First-principles data

Crystal & Space group & Case & Theory & Remark & Result & lab value \\
\hline
ZrHf$_{2}$Se$_{6}$ & C2/m & 2D slab, layer number N = 1 & HSE06@PBE & - & calculated smallest direct gap 1.444 eV & - \\
AlGa$_{4}$P$_{5}$ & Imm2 & neutral antisite Al on the P sublattice (Al$_{\mathrm{P}}$) (next to 4 Ga), pure-element reservoirs, 30-atom supercell & DFT (r2SCAN) & doubtful: it includes the strain energy of another functional's geometry & defect formation energy 3.41 eV & - \\
Co$_{2}$LaAs$_{2}$ & I4/mmm & - & rSCAN & - & density of states within about 0.2 eV of the Fermi level 0.557 states/eV per atom; spin polarisation near the Fermi level -5.86 %; largest spin moment on one atom 1.024 μB & - \\
Cd2Mn3Te5 & Cm & Sb substituting for Te (site 4 of 5), 1 in 15 & DFT (r2SCAN) & not the ground state; doubtful: it includes the strain energy of another functional's geometry & substitution energy 1.51 eV & - \\
PtLi$_{2}$F$_{6}$(001) surface & P4$_{2}$/mnm & 13.7-Å-thick slab & DFT (PBEsol) & - & mean distance to the nearest neighbour 1.943 Å; distance between the film's outermost nuclei 12.13 Å; shortest distance between two atoms 1.876 Å & - \\
Sn$_{2}$Pt$_{3}$PdTi$_{4}$Si$_{2}$ & Cmm2 & - & AM05 & doubtful: it includes the strain energy of another functional's geometry & energy of formation -0.77 eV/atom & - \\
Mo$_{2}$SSe$_{3}$ & P3m1 & Fe incorporated on the Mo sublattice (Fe$_{\mathrm{Mo}}$) (next to 6 Se), on 1 of 8 sublattice sites & PBE0 & doubtful & net spin moment of the cell 2 μB & - \\
thortveitite-type In$_{2}$Ge$_{2}$O$_{7}$ & - & - & DFT (PBEsol) & - & calculated band gap 1.58 eV & band gap 4.43 eV \\
ilmenite SnMgO$_{3}$(11$\bar{2}$0) surface & - & 5.2-Å-thick slab & DFT (LDA) & - & surface energy 1.63 J/m2 & - \\
HgCdSTe(11$\bar{2}$0) surface & R3m & 6.7-Å-thick slab & HSE06+D3(BJ)-ATM & - & electron affinity 4.21 eV & - \\
PbBa(010) surface & Cmcm & 12.9-Å-thick slab & DFT (PBE) & - & mean distance to the nearest neighbour 3.439 Å; distance between the film's outermost nuclei 9.675 Å; shortest distance between two atoms 3.181 Å & - \\
Al$_{6}$Co$_{2}$CuIr$_{3}$(10$\bar{1}$0) surface & P$\bar{3}$m1 & 10.9-Å-thick slab & DFT (PBE) & - & mean distance to the nearest neighbour 2.494 Å; distance between the film's outermost nuclei 10.11 Å; shortest distance between two atoms 2.378 Å & - \\
Al$_{5}$V$_{2}$(100) surface & P4/mbm & 9.0-Å-thick slab & PET-OMat-S (machine-learned potential) & - & surface energy 1.87 J/m2 & - \\
HfGe2SiO8 & Cmmm & - & MACE-MPA-0 (machine-learned potential) & - & bulk modulus 223 GPa & - \\
FeMnO$_{2}$(001) surface & I4$_{1}$/amd & 6.7-Å-thick slab & DFT (PBE) & - & net moment 2.14 μB/atom & - \\
Ti3Mo3C2P4 & P-3m1 & neutral Ti interstitial, 48-atom cell & DFT (PBEsol) & - & density of states within about 0.4 eV of the Fermi level 0.418 states/eV per atom & - \\
Ga$_{2}$AsSb & R3m & neutral antisite Sb on the Ga sublattice (Sb$_{\mathrm{Ga}}$) (next to 4 As), supercell size: 32 atoms & DFT (PBEsol) & doubtful & density of states within about 0.4 eV of the Fermi level 0.132 states/eV per atom & - \\
VTiGe$_{2}$ & Pmm2 & - & DFT (PBE) & - & density of states within about 0.4 eV of the Fermi level 0.705 states/eV per atom & - \\
AlGa$_{2}$As$_{2}$Sb(11$\bar{2}$0) surface & P3m1 & 6.3-Å-thick slab & DFT (PBE) & - & mean distance to the nearest neighbour 2.518 Å; distance between the film's outermost nuclei 4.990 Å; shortest distance between two atoms 2.470 Å & - \\
NbTa$_{5}$N$_{6}$ & P$\bar{6}$2m & - & DFT (PBEsol) & - & volume 11.2 Å³/atom & - \\
Nb$_{2}$CP MAX phase & - & S incorporated on the P sublattice (S$_{\mathrm{P}}$), on 1 of 8 sublattice sites & PET-OMAD-S (machine-learned potential) & - & substitution energy -0.21 eV & - \\
RuSi2 & Fm-3m & - & DFT (PBEsol) & - & lattice constant a 5.638 Å; density 5.827 g/cm³; mean distance to the nearest neighbour 2.441 Å; mean distance from Ru to its 8 nearest neighbours 2.441 Å & - \\
CdMnS2 & Pmn21 & (100) surface, 8.2 Å film & DFT (PBE) & - & electron affinity 4.15 eV & - \\
3R-MoS2 & R3m & under +1.5% of biaxial strain in the (0001) plane & HSE06@PBE & - & calculated widest gap near the Fermi level 1.148 eV; calculated gap between filled and empty levels 1.148 eV & - \\